Q: What does r2SCAN give for hcp Ag [P63/mmc]?
A: The density of electronic states g(E) within roughly 0.2 eV on either side of the Fermi level is 0.279 states/eV per atom and the average Fermi velocity is 13.80 10⁵ m/s.

Q: What does PBE+D3(BJ) give for the Bi_Mo defect in ordered W0.5Mo0.5Se2 [P-1, #2] (1 of 4 replaced) (remark: doubtful)?
A: The M_tot per cell is 0.240 μB and the maximum local spin moment is 0.041 μB.

Q: What does GW (G0W0@PBE) give for zinc-blende ZnS [F-43m, #216]?
A: The calculated band gap Eg is 3.40 eV.
In the lab, it shows a band gap of 3.54 eV (β, 300 K).

Q: What does HSE06 give for a sheet of MoSTe [R3m] (1 layer)?
A: The calculated lowest direct band-gap energy E_dir is 2.075 eV.

Task: estimate the PBEsol result for the (110) surface of SrB6 (strontium hexaboride) [Pm-3m, #221] (film thickness 5.9 Å) (remark: doubtful).
Answer: work function φ 4.89 eV
Experimentally, SrB6 (Pm-3m) has a work function of 2.67 eV (thermionic emission).

Task: estimate the PBE result for the (100) surface of FeB-type titanium monosilicide [Pnma, #62] (film thickness 6.5 Å).
Answer: specific surface energy 2.29 J m⁻²

Task: estimate the LDA result for a sheet of Sn3ZnO4 [Pmm2] (2 layers).
Answer: orientationally averaged effective hole mass (harmonic average) 0.719 m_e

Task: estimate the PBE result for the (001) surface of Ir2Al9 [P21/c, #14] (film thickness 13.1 Å).
Answer: specific surface energy 1.65 J m⁻²